Simulation summary

| Formula | System | Functional | Remark | Result |
|---|---|---|---|---|
| cubic diamond (C) | point defect $\mathrm{Mo_{C}}$, net charge -1, 1 unpaired e⁻, 1E20 defects/cc, free-carrier scattering omitted | HSE06 (partly with r²SCAN force constants) + T-matrix and Boltzmann transport | the same calculation in r2SCAN missed its lab check on dopants that give free carriers; leaves out scattering by the defect's spin or reorientation; rough, as its electronic state depends on the k-points; the force constants are rough | average phonon-defect scattering rate at 4 THz 11 ns⁻¹; average phonon-defect scattering rate at 6 THz 620 ns⁻¹; average phonon-defect scattering rate at 8 THz 49 ns⁻¹; average phonon-defect scattering rate at 12 THz 70 ns⁻¹; average phonon-defect scattering rate at 16 THz 170 ns⁻¹; average phonon-defect scattering rate at 24 THz 130 ns⁻¹ |
| CH$_3$-functionalized α-cristobalite SiO$_2$(101) with 4.9 Si–CH$_3$ sites/nm² | F atom (in C4F6; bonded to C; F-C 1.37 Å; one of 3 alike) of reacted hexafluorobutadiene (turned into C5H3F6 (with CH3 from the slab, on Si)), surface coverage 0.61 nm⁻² | HSE06 ΔSCF on r²SCAN+rVV10 geometries | not checked against measurements; other products may be lower | shift in fluorine 1s binding energy from that of fluorine bonded to carbon at a distance of 1.31 Å in C$_4$F$_6$ vapour -2.79 eV |
| reaction Ta(Cp)* → Ta* + (Cp)* on Si-terminated TaSi2(10-12) | - | optB88-vdW//rev-vdW-DF2 | the same calculation in rev-vdW-DF2 missed its lab check; the saddle has no imaginary mode on a rigid slab; DFT didn't follow the whole path; the top lies below the separated reactants or products | activation energy (E$_a$) relative to the adsorbed reactant state 2.25 eV |
| magnesium–thallium neutral-atom pair in isolation | lowest state found, E(AB) − E(A) − E(B) | scalar-relativistic MP2 | not checked against measurements; lacks spin-orbit coupling, which matters here | V(r = 0.9 Å) 200.3 eV; V(r = 1 Å) 128.6 eV; V(r = 1.1 Å) 82.87 eV; V(r = 1.2 Å) 54.35 eV; V(r = 1.3 Å) 36.35 eV; V(r = 1.4 Å) 24.76 eV |
| the reaction CH3C(C)CHCCH3* → CH3C(C)CHCCH2* + H* on Ru(0001) | - | rev-vdW-DF2 | - | r(C···H) of the scissile bond in the transition structure 1.56 Å; modulus of the imaginary harmonic frequency of the transition structure on a rigid slab 951 cm⁻¹; q$_{ads}$(TS), net Bader charge -0.88 e; zero-point energy correction to the forward activation energy -0.14 eV |
| gas-phase dissociative electron attachment e⁻ + Cl2 → Cl⁻ + Cl | parent molecule: chlorine | ωB97M-V//ωB97X-D3(BJ) | not checked against measurements | thermochemical threshold at 0 K -1.09 eV |
| am-InGaZnO$_4$ | In atom (bonded to 5 O; to 4 O without the defect; 3.04 Å from the defect) at an O vacancy holding one H (charge +1; as H on metal; the missing O was bonded to 2 In and 1 Ga; nearest metals Ga at 1.8 Å, In at 2.2 Å, In at 3.0 Å, Ga at 3.7 Å and Ga at 3.7 Å) | LAK on r²SCAN geometries | such values missed their lab check, which had only other elements; a learned potential made the glass | indium-115 quadrupolar coupling C_Q 259 MHz |
| N-terminated rock-salt TiN(111) / C54 TiSi2(001) junction | stack given bottom-up, 7 surface cells matched to 3, strains of up to 2.3%, close-packed rows twisted 18° from one crystal to the next, shortest axis a, longest axis c | r2SCAN meta-GGA | an idealized interface; a lower structure may exist | net Bader charge per unit area of the lower TiN -11.0 e/nm²; net Bader charge per unit area of the upper TiSi$_2$ 11.0 e/nm² |
| shorted FeCAP made of (111)-oriented Pca21 Hf$_{0.5}$Zr$_{0.5}$O$_2$ and Ru(0001) electrodes | abrupt monodomain MFM stack, ordered alloy of 6 cation layers, hcp Ru strained to the ferroelectric's lattice, P with respect to cubic fluorite | r²SCAN+rVV10 | not checked against measurements | internal electric field along the film normal (positive along the polarization) 1.4 MV/cm |
| Ta$_3$N$_5$ in non-crystalline form | reaction Ta-N + H2O → Ta-OH + H-N of one molecule with one Ta-N bond, one typical reaction site, bond length 2.09 Å, first shell of the attacked Ta: 5 N, of the leaving N: 4 Ta at 97°, 99° and 148° to the bond | PBE0-D3(BJ) on r²SCAN+rVV10 geometries | the same calculation in r2SCAN+rVV10 missed its lab check on reaction energies; a learned potential made the glass; other bonds change too; the search is unsure in glasses with a metal; the attacked bond doesn't fully break | ΔE$_{rxn}$ (vs. free molecule + empty glass, negative = favourable) 0.05 eV |
| unsupported 6-cation-layer HfO$_2$ (100) slab cleaved from the cubic Fm-3m phase | unpassivated, symmetry enforced | r²SCAN+rVV10 | not checked against measurements | parent-crystal ΔE vs. bulk monoclinic (P21/c) 203.1 meV per cation |
| amorphous mixed oxide of indium, gallium and zinc in the atomic proportions 5:1:6 | O atom (bonded to 2 In and 2 Zn at 1.94 to 2.20 Å), quenched sample no. 2, free of defects | LAK on r²SCAN geometries | such values missed their lab check; a learned potential made the glass | C_Q(¹⁷O) -1.22 MHz |